Relaxed structures from a DFT study of these cases:
- a Si dangling bond (backed by three N) with added SH near the interface of Si3N4 on the polar faces of GaN
- a Si dangling bond (backed by three N) near the interface of Si3N4 on the polar faces of GaN

They can include metastable forms and reference structures, such as a clean host or a free molecule. Learned potentials proposed many of the starting structures, and made any amorphous part.

A periodic cell (Ga75H21N146SSi50, charge +2), relaxed in r2SCAN:
293
Lattice="11.4786 0 0 -0.4415 11.4701 0 -0.2932 -0.2245 23.9293" pbc="T T T"
N 10.165 1.206 0.415
N 0.032 6.59 0.55
N 7.005 1.902 0.748
N 9.177 4.377 0.692
N 4.305 11.005 0.725
N 1.701 0.386 0.792
N 3.837 2.67 0.842
N 0.756 3.537 0.828
N 6.132 4.915 0.829
N 5.321 7.84 0.787
N 2.178 8.779 0.78
N 10.555 9.592 0.767
N 3.045 5.705 0.882
N 8.332 7.282 0.922
N 7.45 10.312 0.956
Ga 8.743 2.453 1.247
Ga 0.406 1.623 1.336
Ga 9.257 10.93 1.323
Ga 6.565 0.193 1.383
Ga 5.709 3.082 1.418
Ga 10.937 4.831 1.435
Ga 1.72 7.019 1.413
Ga 10.14 7.808 1.357
Ga 3.95 9.216 1.391
Ga 0.858 10.14 1.362
Ga 3.377 0.834 1.45
Ga 2.542 3.946 1.517
Ga 7.86 5.505 1.51
Ga 7.022 8.526 1.528
Ga 4.792 6.144 1.559
N 6.551 0.134 3.338
N 0.37 1.693 3.31
N 8.802 2.46 3.252
N 10.971 4.787 3.344
N 1.708 7.023 3.342
N 10.114 7.804 3.307
N 3.938 9.286 3.32
N 0.835 10.071 3.329
N 9.236 10.895 3.285
N 3.486 0.892 3.382
N 5.663 3.197 3.364
N 2.575 3.961 3.412
N 7.874 5.502 3.408
N 4.79 6.235 3.444
N 7.002 8.552 3.427
Ga 1.691 0.4 3.984
Ga 10.102 1.195 3.987
Ga 7.025 1.928 3.955
Ga 3.916 2.672 4.038
Ga 0.795 3.455 4.013
Ga 9.215 4.215 4
Ga -0.057 6.556 4.029
Ga 8.359 7.293 4.029
Ga 2.147 8.82 4
Ga 10.549 9.606 3.974
Ga 7.467 10.373 3.987
Ga 4.366 11.092 4.013
Ga 6.117 4.951 4.06
Ga 3.006 5.746 4.061
Ga 5.239 8.035 4.059
N 1.695 0.421 5.943
N 10.101 1.19 5.94
N 7.014 1.943 5.915
N 9.222 4.237 5.936
N 2.143 8.837 5.939
N 10.54 9.614 5.922
N 7.461 10.374 5.931
N 3.907 2.704 5.972
N 0.815 3.472 5.951
N 6.12 4.989 5.977
N 3.019 5.764 5.979
N -0.059 6.549 5.959
N 8.349 7.311 5.954
N 5.232 8.055 5.977
N 4.352 11.114 5.955
Ga 6.566 0.166 6.589
Ga 3.456 0.92 6.612
Ga 0.385 1.692 6.628
Ga 8.768 2.453 6.589
Ga 5.68 3.197 6.604
Ga 2.578 3.975 6.623
Ga 10.986 4.753 6.601
Ga 7.893 5.519 6.575
Ga 4.792 6.264 6.616
Ga 1.712 7.06 6.608
Ga 10.109 7.849 6.604
Ga 7.01 8.593 6.578
Ga 3.903 9.336 6.607
Ga 0.819 10.116 6.615
Ga 9.222 10.878 6.602
N 6.551 0.172 8.544
N 8.763 2.475 8.533
N 5.671 3.212 8.543
N 10.999 4.769 8.542
N 7.885 5.545 8.501
N 4.793 6.268 8.548
N 1.721 7.071 8.536
N 10.114 7.884 8.544
N 7 8.608 8.511
N 3.896 9.336 8.538
N 3.452 0.942 8.561
N 0.394 1.705 8.591
N 2.581 3.993 8.565
N 0.824 10.127 8.578
N 9.219 10.889 8.556
Ga 9.21 4.28 9.131
Ga -0.051 6.582 9.143
Ga 8.338 7.337 9.121
Ga 5.238 8.065 9.14
Ga 10.091 1.207 9.196
Ga 6.999 1.955 9.189
Ga 3.902 2.724 9.221
Ga 6.134 4.995 9.16
Ga 3.016 5.78 9.203
Ga 2.138 8.842 9.224
Ga 7.448 10.379 9.183
Ga 4.323 11.12 9.172
Ga 1.713 0.422 9.281
Ga 0.835 3.492 9.25
Ga 10.551 9.663 9.278
N 9.202 4.336 11.05
N 8.347 7.373 11.031
N 10.068 1.238 11.133
N 6.143 4.979 11.106
N 3.007 5.794 11.143
N -0.055 6.628 11.058
N 5.248 8.043 11.07
N 7.432 10.39 11.148
N 4.28 11.087 11.105
N 6.998 1.954 11.153
N 3.898 2.748 11.172
N 0.828 3.52 11.241
N 2.148 8.827 11.175
N 1.722 0.424 11.261
N 10.557 9.738 11.304
Ga 6.478 0.15 11.708
Ga 8.778 2.561 11.697
Ga 10.963 4.863 11.656
Ga 7.873 5.62 11.711
Ga 4.8 6.249 11.698
Ga 10.095 7.894 11.724
Ga 7.001 8.585 11.695
Ga 3.934 9.278 11.742
Ga 5.671 3.214 11.77
Ga 1.679 7.045 11.816
Ga 3.495 0.957 11.862
Ga 0.354 1.705 11.856
Ga 2.604 4.046 11.922
Ga 9.13 10.996 11.86
Ga 0.929 10.101 12
H 3.782 1.13 13.447
H 0.213 1.523 13.395
N 6.097 0.003 13.54
N 8.95 2.964 13.547
N 10.795 5.212 13.587
N 8.081 5.788 13.626
N 5.012 6.115 13.593
N 9.998 7.833 13.623
N 6.983 8.297 13.589
N 1.404 7.141 13.739
N 4.059 8.694 13.735
N 2.944 4.285 13.798
N 9.024 0.009 13.928
N 5.574 3.149 13.86
H -0.014 4.55 14.007
N 1.566 9.835 13.953
H 6.546 3.4 14.083
Si 9.149 4.586 14.077
Si 8.401 7.43 14.135
H 4.268 9.635 14.105
Si 5.494 7.623 14.183
Si 4.552 4.664 14.345
Si -0.217 6.852 14.258
H 0.436 2.683 14.461
Si 2.383 8.357 14.468
H 9.32 10.981 14.476
Si 5.59 1.345 14.551
Si 6.958 11.194 14.604
Si 8.831 1.73 14.706
N 0.546 3.413 15.17
Si 0.897 10.626 15.241
N 7.247 1.391 15.267
Si 2.169 3.924 15.266
N 1.527 0.833 15.512
N 9.193 4.349 15.748
N 10.671 10.675 15.669
N 8.47 7.878 15.844
N 4.654 0.489 15.902
N 10.083 1.858 15.919
N 3.368 2.77 15.863
N 5.693 7.672 15.899
N 6.588 10.201 15.922
N -0.388 6.811 16.014
N 4.71 4.865 16.078
Si 10.6 3.483 16.18
N 2.807 8.075 16.164
Si -0.103 0.836 16.268
Si 3.024 1.205 16.283
H 9.03 5.148 16.346
N 1.948 5.272 16.404
Si 7.041 8.613 16.413
Si 9.803 7.61 16.885
Si 4.377 7.962 16.888
N 1.285 10.058 16.891
Si 5.268 10.897 16.896
H 6.42 2.084 17.033
Si 4.548 3.379 16.974
Si 0.495 5.775 17.148
Si 3.449 5.423 17.187
Si -0.366 10.227 17.285
N 4.252 9.61 17.539
N 11.057 4.239 17.625
Si 2.509 9.195 17.581
N 5.722 2.411 17.711
N 2.613 1.381 17.943
H 6.788 6.081 17.866
N 10.297 8.947 17.934
N -0.147 0.344 18
N 9.387 6.467 18.088
N 4.058 6.73 18.089
N 7.108 8.807 18.13
N 6.865 0.17 18.156
N 3.526 4.045 18.213
H 2.026 0.658 18.332
H 8.779 2.167 18.557
N 0.598 6.772 18.591
Si 7.923 6.036 18.802
Si 7.389 10.405 18.83
Si 2.669 2.778 18.927
Si 5.956 1.346 19.131
N 9.622 2.237 19.124
Si 10.053 3.918 19.063
N 2.102 8.881 19.327
Si 10.361 0.722 19.403
N 8.346 4.482 19.384
Si 10.56 6.537 19.363
N 8.977 10.703 19.518
Si 10.116 9.323 19.631
Si 6.513 8.183 19.677
Si 4.248 6.341 19.801
Si 1.588 7.305 19.937
N 4.999 0.009 19.956
N 1.28 3.064 19.95
N 10.919 5.011 20.096
N 3.769 2.383 20.171
N 4.888 8.01 20.19
N 5.401 5.016 20.278
N 2.556 5.905 20.278
N 7.491 6.927 20.254
N 9.914 7.798 20.317
N 6.629 9.827 20.276
N 6.362 2.564 20.38
N 2.149 0.353 20.503
Si 7.092 4.12 20.47
Si 1.119 4.687 20.602
N -0.031 9.922 20.595
Si 1.701 10.099 20.553
Si 4.753 9.791 20.667
Si 3.772 0.807 20.772
Si 4.863 3.448 20.788
Si 1.127 1.633 21.033
N 10.986 0.975 21.124
H -0.393 10.729 21.117
Si 8.702 7.424 21.458
N 0.704 7.402 21.59
H 0.16 8.264 21.551
N 3.146 9.904 21.634
Si 7.38 10.191 21.802
N 8.346 0.372 22.109
N 7.314 4.408 22.22
N 0.8 4.856 22.336
N 8.262 8.849 22.276
N 9.534 6.066 22.377
N 5.533 10.132 22.38
N 4.1 0.972 22.457
Si 9.813 1.296 22.482
N 1.674 2.319 22.53
N 10.112 3.073 22.517
N 4.483 3.71 22.462
H 7.561 0.865 22.556
Si -0.173 6.256 22.645
H 5.505 9.189 22.796
Si 8.951 4.436 22.859
Si 3.962 10.85 22.921
Si 3.414 2.417 23.049
Si 0.373 3.367 23.034
Si 5.756 4.784 23.026
S 5.148 7.017 22.986
H 1.892 8.519 23.685
H 10.175 9.359 23.676
H 2.776 5.47 23.789
H 7.983 7.121 23.837
H 7.208 9.912 23.891

A periodic cell (Ga75H21N146SSi50, charge +1, net moment 1 μB), relaxed in r2SCAN:
293
Lattice="11.4786 0 0 -0.4415 11.4701 0 -0.2932 -0.2245 23.9293" pbc="T T T"
H 5.337 8.146 0.006
H 7.288 10.258 0.025
N 10.17 1.244 0.438
N 0.044 6.634 0.527
N 9.179 4.414 0.676
N 1.696 0.437 0.835
N 6.997 1.973 0.785
N 3.839 2.711 0.831
N 0.771 3.579 0.82
N 6.131 4.99 0.768
N 3.1 5.799 0.833
N 2.185 8.866 0.838
N 10.55 9.642 0.78
N 4.311 11.088 0.774
N 8.31 7.371 0.934
N 5.289 8.116 1.029
N 7.437 10.411 1.012
Ga 8.743 2.503 1.251
Ga 10.145 7.848 1.346
Ga 9.248 10.984 1.318
Ga 6.54 0.273 1.435
Ga 0.414 1.686 1.354
Ga 5.693 3.161 1.421
Ga 2.593 4.093 1.447
Ga 10.954 4.881 1.409
Ga 1.791 7.042 1.359
Ga 0.849 10.19 1.388
Ga 3.38 0.896 1.46
Ga 7.856 5.575 1.462
Ga 4.783 6.289 1.499
Ga 3.921 9.363 1.538
Ga 7.034 8.639 1.616
N 0.367 1.751 3.329
N 8.803 2.512 3.264
N 10.974 4.839 3.328
N 1.708 7.091 3.339
N 10.118 7.852 3.307
N 9.232 10.948 3.297
N 6.542 0.202 3.393
N 3.482 0.956 3.405
N 5.661 3.267 3.37
N 2.58 4.02 3.387
N 7.88 5.558 3.38
N 4.82 6.318 3.43
N 3.911 9.379 3.448
N 0.823 10.129 3.36
N 7.024 8.625 3.508
Ga 1.689 0.457 3.989
Ga 10.103 1.247 3.989
Ga 7.021 1.999 3.96
Ga 3.904 2.744 4.027
Ga 0.812 3.518 3.989
Ga 9.219 4.273 3.979
Ga 6.117 5.029 4.039
Ga 3.025 5.811 4.009
Ga -0.041 6.607 4.011
Ga 8.37 7.339 4.032
Ga 2.124 8.868 4.031
Ga 10.539 9.654 3.976
Ga 7.47 10.446 4.021
Ga 5.241 8.1 4.079
Ga 4.355 11.173 4.069
N 7.014 1.993 5.929
N 0.819 3.517 5.944
N 9.223 4.28 5.929
N 10.536 9.653 5.935
N 1.695 0.463 5.959
N 10.102 1.231 5.951
N 3.907 2.751 5.975
N 6.124 5.036 5.972
N 3.026 5.81 5.96
N -0.056 6.588 5.956
N 8.355 7.346 5.968
N 5.234 8.101 6.006
N 2.134 8.878 5.976
N 7.463 10.426 5.968
N 4.351 11.17 6.008
Ga 6.568 0.217 6.606
Ga 3.451 0.973 6.623
Ga 0.388 1.738 6.62
Ga 8.771 2.498 6.582
Ga 5.679 3.246 6.595
Ga 2.582 4.027 6.606
Ga 10.989 4.793 6.586
Ga 7.895 5.556 6.57
Ga 4.792 6.305 6.608
Ga 1.717 7.091 6.602
Ga 10.115 7.883 6.602
Ga 7.015 8.632 6.579
Ga 3.899 9.378 6.615
Ga 0.815 10.158 6.622
Ga 9.227 10.919 6.61
N 8.766 2.501 8.534
N 5.672 3.24 8.545
N 11 4.794 8.538
N 7.887 5.568 8.504
N 1.724 7.091 8.541
N 7.004 8.631 8.521
N 6.554 0.199 8.564
N 3.45 0.973 8.578
N 0.396 1.733 8.594
N 2.583 4.022 8.562
N 4.793 6.291 8.553
N 10.118 7.909 8.55
N 3.897 9.361 8.553
N 0.825 10.155 8.593
N 9.224 10.914 8.568
Ga 9.213 4.303 9.123
Ga -0.048 6.604 9.137
Ga 8.342 7.359 9.117
Ga 5.241 8.088 9.138
Ga 10.094 1.232 9.191
Ga 7.001 1.984 9.184
Ga 3.903 2.753 9.216
Ga 0.838 3.518 9.239
Ga 6.135 5.021 9.155
Ga 3.019 5.803 9.201
Ga 2.14 8.864 9.221
Ga 7.453 10.401 9.182
Ga 4.323 11.146 9.172
Ga 1.713 0.448 9.283
Ga 10.553 9.684 9.28
N 9.204 4.342 11.046
N 8.35 7.38 11.032
N 10.071 1.246 11.131
N 6.147 4.988 11.109
N -0.054 6.636 11.056
N 5.25 8.049 11.076
N 7.438 10.395 11.149
N 4.281 11.095 11.108
N 7 1.964 11.153
N 3.903 2.759 11.177
N 0.833 3.53 11.24
N 3.011 5.8 11.153
N 2.151 8.832 11.179
N 1.725 0.432 11.271
N 10.561 9.745 11.312
Ga 10.963 4.87 11.646
Ga 6.485 0.155 11.696
Ga 8.781 2.566 11.689
Ga 7.879 5.626 11.705
Ga 4.805 6.255 11.699
Ga 10.097 7.901 11.721
Ga 7.003 8.59 11.696
Ga 3.937 9.285 11.746
Ga 5.678 3.222 11.765
Ga 1.679 7.052 11.81
Ga 3.499 0.963 11.86
Ga 0.354 1.714 11.852
Ga 2.609 4.048 11.91
Ga 9.135 11.001 11.858
Ga 0.932 10.104 12
H 3.801 1.132 13.445
H 0.203 1.539 13.391
N 6.112 -0.017 13.526
N 8.946 2.95 13.542
N 10.788 5.199 13.579
N 8.078 5.776 13.625
N 5.005 6.1 13.602
N 10.002 7.819 13.618
N 6.983 8.28 13.587
N 1.412 7.103 13.742
N 4.061 8.674 13.743
N 2.968 4.25 13.816
N 9.036 -0.011 13.919
N 5.586 3.132 13.873
H -0.022 4.534 13.993
N 1.566 9.796 13.951
H 6.561 3.375 14.088
Si 9.144 4.571 14.073
Si 8.404 7.418 14.135
H 4.263 9.613 14.123
Si 5.497 7.611 14.194
Si -0.221 6.832 14.256
H 0.448 2.673 14.44
Si 4.585 4.645 14.363
Si 5.61 1.314 14.543
Si 2.389 8.323 14.479
H 9.334 10.961 14.469
Si 6.969 11.164 14.594
Si 8.839 1.707 14.694
N 0.544 3.407 15.15
Si 0.894 10.589 15.236
N 7.26 1.362 15.259
Si 2.153 3.927 15.287
N 1.526 0.801 15.478
N 9.191 4.325 15.741
N 10.671 10.644 15.665
N 8.474 7.86 15.838
N 4.656 0.472 15.877
N 10.096 1.833 15.898
N 3.333 2.764 15.881
N 5.699 7.64 15.906
N 6.583 10.168 15.899
N -0.393 6.783 16.005
N 4.724 4.829 16.092
Si 10.599 3.458 16.166
N 2.807 8.024 16.169
Si -0.1 0.804 16.264
Si 3.022 1.164 16.254
H 9.033 5.118 16.349
N 1.954 5.256 16.417
Si 7.046 8.59 16.418
Si 9.802 7.585 16.888
Si 4.381 7.916 16.907
N 1.291 10.027 16.877
Si 5.274 10.861 16.89
H 6.442 2.048 17.043
Si 4.572 3.341 16.977
Si 0.485 5.752 17.146
Si 3.455 5.395 17.212
Si -0.361 10.197 17.286
N 4.245 9.582 17.499
N 11.065 4.208 17.604
Si 2.511 9.162 17.583
N 5.718 2.351 17.702
H 6.79 6.04 17.828
N 2.603 1.331 17.907
N 10.305 8.915 17.93
N -0.132 0.32 17.988
N 6.865 0.117 18.142
N 9.378 6.435 18.077
N 4.069 6.686 18.112
N 7.13 8.787 18.122
N 3.511 3.974 18.187
H 2.033 0.594 18.297
H 8.753 2.124 18.612
N 0.572 6.75 18.571
Si 7.908 5.991 18.783
Si 2.668 2.699 18.928
Si 7.4 10.375 18.856
Si 10.053 3.881 19.038
Si 5.929 1.252 19.129
N 9.64 2.202 19.105
N 8.35 4.427 19.328
N 2.093 8.84 19.31
Si 10.374 0.689 19.406
Si 10.543 6.505 19.365
N 8.998 10.68 19.487
Si 10.111 9.294 19.633
Si 6.521 8.162 19.663
N 4.984 -0.073 19.925
N 1.296 3.013 19.947
Si 4.275 6.302 19.876
Si 1.581 7.261 19.905
N 3.81 2.269 20.107
N 5.428 4.838 20.086
N 10.917 4.969 20.065
N 4.892 8.015 20.119
N 2.528 5.835 20.204
N 7.467 6.868 20.236
N 9.879 7.768 20.307
N 6.671 9.777 20.295
N 6.417 2.447 20.352
Si 7.107 4.025 20.409
N 2.135 0.303 20.483
Si 1.111 4.642 20.587
N -0.03 9.874 20.597
Si 1.715 10.047 20.566
Si 4.907 3.311 20.742
Si 3.77 0.704 20.782
Si 4.798 9.747 20.762
Si 1.128 1.582 21.042
N 10.987 0.936 21.126
H -0.389 10.685 21.116
N 0.701 7.357 21.539
Si 8.678 7.377 21.465
H 0.175 8.232 21.513
N 3.144 9.859 21.643
Si 7.261 10.098 21.906
N 8.365 0.286 22.149
N 7.322 4.343 22.163
N 0.778 4.825 22.304
N 8.199 8.746 22.321
N 4.545 3.531 22.405
N 9.537 6.026 22.351
S 4.721 6.461 22.392
N 5.532 10.138 22.378
H 7.569 0.814 22.53
N 4.053 0.892 22.462
Si 9.802 1.26 22.494
N 1.667 2.288 22.526
N 10.105 3.04 22.508
Si -0.167 6.234 22.632
Si 8.956 4.407 22.833
Si 4.05 10.79 22.948
Si 3.413 2.35 23.044
Si 0.375 3.35 23.028
Si 5.756 4.633 22.968
H 3.627 5.983 23.167
H 1.961 8.657 23.747
H 10.189 9.406 23.688
H 7.947 7.323 23.856

A periodic cell (Ga75H21N146SSi50, charge +3, net moment 1 μB), relaxed in HSE06:
293
Lattice="11.4786 0 0 -0.4415 11.4701 0 -0.2932 -0.2245 23.9293" pbc="T T T"
H 7.444 10.213 0.003
N 10.215 1.224 0.471
N 0.075 6.628 0.546
N 9.289 4.378 0.703
N 6.289 4.922 0.689
N 1.739 0.435 0.818
N 7.053 1.97 0.762
N 3.917 2.708 0.814
N 0.858 3.573 0.842
N 3.125 5.763 0.812
N 2.223 8.848 0.814
N 10.592 9.634 0.788
N 4.343 11.068 0.753
N 8.366 7.351 0.934
N 5.333 8.064 0.853
N 7.486 10.391 0.992
Ga 8.796 2.482 1.297
Ga 6.583 0.25 1.405
Ga 0.464 1.671 1.38
Ga 4.907 6.25 1.367
Ga 1.784 7.074 1.396
Ga 10.182 7.853 1.381
Ga 0.891 10.19 1.391
Ga 9.291 10.959 1.361
Ga 3.424 0.873 1.457
Ga 5.75 3.12 1.468
Ga 2.643 3.999 1.502
Ga 11.034 4.865 1.45
Ga 7.968 5.555 1.478
Ga 3.973 9.326 1.489
Ga 7.062 8.613 1.569
N 0.404 1.743 3.335
N 8.838 2.498 3.275
N 11.019 4.827 3.349
N 4.855 6.291 3.303
N 1.751 7.068 3.324
N 10.156 7.844 3.32
N 9.266 10.936 3.311
N 6.577 0.192 3.359
N 3.517 0.947 3.391
N 5.7 3.252 3.376
N 2.627 4.012 3.394
N 7.924 5.544 3.376
N 3.953 9.353 3.393
N 0.86 10.119 3.35
N 7.043 8.604 3.457
Ga 1.725 0.445 4.002
Ga 10.138 1.234 4.011
Ga 7.058 1.975 3.98
Ga 3.946 2.721 4.048
Ga 0.847 3.505 4.018
Ga 9.255 4.26 4.003
Ga 6.152 5.025 4.023
Ga 3.078 5.803 4.011
Ga -0.01 6.596 4.033
Ga 8.396 7.335 4.032
Ga 5.27 8.074 4.045
Ga 2.166 8.865 4.023
Ga 10.577 9.647 3.997
Ga 7.492 10.426 4.013
Ga 4.392 11.153 4.049
N 7.031 1.986 5.928
N 9.24 4.276 5.935
N 6.137 5.038 5.946
N 3.051 5.809 5.941
N 10.555 9.651 5.938
N 1.713 0.459 5.956
N 10.12 1.228 5.956
N 3.925 2.746 5.974
N 0.839 3.514 5.952
N -0.036 6.586 5.959
N 8.369 7.346 5.955
N 5.248 8.087 5.965
N 2.152 8.874 5.955
N 7.475 10.417 5.95
N 4.368 11.159 5.981
Ga 6.58 0.207 6.605
Ga 3.47 0.964 6.624
Ga 0.405 1.733 6.635
Ga 8.787 2.493 6.596
Ga 5.698 3.247 6.595
Ga 2.601 4.025 6.612
Ga 11.004 4.792 6.6
Ga 7.907 5.556 6.569
Ga 4.81 6.303 6.61
Ga 1.735 7.092 6.604
Ga 10.126 7.882 6.609
Ga 7.023 8.626 6.574
Ga 3.917 9.37 6.604
Ga 0.832 10.154 6.628
Ga 9.237 10.914 6.616
N 8.763 2.504 8.537
N 5.672 3.246 8.535
N 10.996 4.8 8.541
N 7.883 5.573 8.496
N 4.79 6.298 8.542
N 1.719 7.099 8.534
N 10.111 7.914 8.548
N 6.997 8.635 8.509
N 3.893 9.364 8.537
N 6.552 0.202 8.555
N 3.451 0.977 8.57
N 0.395 1.737 8.596
N 2.581 4.03 8.556
N 0.822 10.16 8.59
N 9.219 10.919 8.567
Ga 9.207 4.308 9.128
Ga -0.055 6.612 9.142
Ga 8.334 7.365 9.118
Ga 5.235 8.094 9.136
Ga 10.09 1.237 9.197
Ga 6.996 1.987 9.187
Ga 3.901 2.762 9.211
Ga 0.834 3.525 9.242
Ga 6.131 5.026 9.152
Ga 3.012 5.812 9.199
Ga 2.134 8.87 9.223
Ga 7.447 10.404 9.182
Ga 4.321 11.148 9.164
Ga 1.712 0.455 9.284
Ga 10.548 9.689 9.282
N 9.181 4.351 11.049
N 8.324 7.394 11.03
N 10.053 1.259 11.136
N 6.124 5 11.095
N 2.981 5.82 11.14
N -0.083 6.651 11.058
N 5.225 8.063 11.069
N 7.418 10.404 11.147
N 4.262 11.105 11.097
N 6.979 1.974 11.152
N 3.882 2.777 11.168
N 0.808 3.546 11.233
N 2.12 8.852 11.181
N 1.713 0.451 11.272
N 10.537 9.758 11.311
Ga 10.938 4.884 11.645
Ga 6.465 0.165 11.692
Ga 8.758 2.577 11.696
Ga 7.851 5.637 11.695
Ga 4.777 6.264 11.683
Ga 10.067 7.916 11.728
Ga 6.976 8.601 11.694
Ga 3.908 9.296 11.733
Ga 3.491 0.983 11.831
Ga 0.338 1.733 11.846
Ga 5.657 3.237 11.762
Ga 1.647 7.068 11.812
Ga 9.111 11.016 11.849
Ga 2.578 4.07 11.908
Ga 0.899 10.129 11.999
H 0.195 1.544 13.393
N 6.057 -0.017 13.516
H 3.845 1.177 13.453
N 8.907 2.968 13.555
N 10.746 5.22 13.58
N 8.032 5.786 13.613
N 4.962 6.108 13.58
N 9.937 7.839 13.63
N 6.927 8.289 13.588
N 1.334 7.161 13.738
N 3.991 8.698 13.73
N 2.893 4.287 13.797
N 8.972 0.027 13.936
N 5.525 3.15 13.851
H -0.063 4.563 13.997
N 1.48 9.862 13.974
H 6.489 3.391 14.101
Si 9.103 4.593 14.064
Si 8.342 7.42 14.129
H 4.214 9.633 14.103
Si 5.431 7.619 14.161
Si 4.505 4.656 14.325
Si -0.285 6.854 14.253
H 0.382 2.689 14.439
Si 5.495 1.323 14.496
Si 2.303 8.385 14.453
H 9.262 11.003 14.49
Si 6.902 11.192 14.593
Si 8.756 1.732 14.706
N 0.491 3.413 15.155
N 7.167 1.38 15.252
Si 2.115 3.92 15.258
Si 0.806 10.635 15.273
N 1.444 0.841 15.549
N 9.151 4.371 15.74
N 10.58 10.704 15.711
N 8.396 7.838 15.849
N 4.577 0.465 15.865
N 9.998 1.874 15.949
N 3.297 2.772 15.871
N 5.611 7.653 15.882
N 6.523 10.167 15.888
N 11.004 6.779 16.022
Si 10.544 3.489 16.142
N 4.666 4.848 16.063
N 2.699 8.099 16.146
Si -0.179 0.859 16.297
Si 2.964 1.201 16.284
H 8.984 5.164 16.339
N 1.898 5.248 16.428
Si 6.966 8.582 16.394
Si 4.282 7.985 16.829
Si 5.203 10.863 16.841
Si 4.511 3.357 16.942
Si 9.709 7.57 16.908
N 1.179 10.079 16.93
H 6.348 2.014 16.952
Si 0.443 5.786 17.138
Si 3.416 5.402 17.165
Si -0.476 10.245 17.32
N 4.17 9.608 17.491
N 5.647 2.326 17.637
N 11.031 4.182 17.615
Si 2.428 9.208 17.565
N 2.574 1.398 17.947
N 10.197 8.935 17.942
N 11.2 0.393 18.047
H 6.658 5.853 17.999
N 3.963 6.753 18.025
N 6.823 0.094 18.11
N 9.263 6.414 18.12
N 7.049 8.754 18.122
N 3.572 4.061 18.245
H 2.025 0.668 18.373
H 8.833 2.116 18.57
N 0.467 6.808 18.56
Si 7.334 10.349 18.839
Si 2.705 2.776 18.944
Si 7.832 5.881 18.887
Si 5.844 1.218 19.02
Si 10.113 3.945 19.049
N 2.043 8.875 19.31
N 9.401 2.211 19.426
N 8.432 4.375 19.397
Si 10.464 6.524 19.362
Si 10.316 0.647 19.53
Si 10.06 9.299 19.644
N 8.923 10.661 19.562
Si 4.001 6.487 19.714
Si 6.45 8.148 19.66
N 4.941 -0.071 19.889
Si 1.423 7.357 19.915
N 1.324 3.08 19.976
N 3.879 2.349 20.116
N 10.934 5.013 20.095
N 6.423 2.436 20.196
N 2.4 5.969 20.217
N 4.806 8.019 20.153
N 7.42 6.859 20.301
N 9.824 7.778 20.327
N 6.616 9.76 20.287
N 2.147 0.354 20.487
Si 7.892 3.177 20.464
N 5.064 5.221 20.461
Si 1.122 4.713 20.603
N -0.052 9.904 20.57
Si 1.701 10.092 20.559
Si 5.027 3.414 20.678
Si 4.749 9.768 20.748
Si 3.788 0.761 20.767
Si 1.159 1.633 21.047
H -0.413 10.677 21.137
N 11.015 0.937 21.173
Si 8.661 7.38 21.503
N 0.62 7.426 21.579
H 0.08 8.289 21.58
N 3.116 9.866 21.641
S 5.628 5.99 21.845
Si 7.237 10.101 21.887
N 7.686 3.76 22.144
N 8.396 0.302 22.182
N 0.835 4.88 22.337
N 8.156 8.744 22.338
N 4.092 0.871 22.444
N 4.761 3.418 22.397
N 9.534 5.999 22.381
N 5.515 10.128 22.355
N 1.782 2.338 22.514
N 10.299 3.006 22.547
Si 9.879 1.224 22.58
H 7.652 0.774 22.714
Si -0.173 6.259 22.659
Si 9.158 4.319 22.881
Si 4.042 10.773 22.933
Si 3.514 2.328 23.028
Si 6.152 4.185 22.974
Si 0.505 3.369 23.055
H 2.754 5.493 23.725
H 1.969 8.633 23.723
H 10.221 9.402 23.7
H 5.093 7.96 23.77
H 8.025 7.283 23.857
